Simulation summary

- V_O near the a-Al2O3/a-InGaZn4O7 interface, 3.8 Å into the amorphous InGaZn4O7 from interface 2, at a site bonded to 1 Ga + 1 In + 1 Zn: HSE (remark: one site in one model; a metastable level; the glass itself may hold the carrier; the defect moves or rebonds away from this site; a nearby site is lower; a lower state of another sort isn't counted; not converged with the cell's size; a lower structure may be missing; this method missed its lab check; includes rebonding) energy of the vertical +1 → +2 charge transition level measured from the valence band edge of amorphous InGaZn4O7 0.68 eV, configuration-coordinate difference ΔQ between the +2 and +1 charge states 23.6 amu^½ Å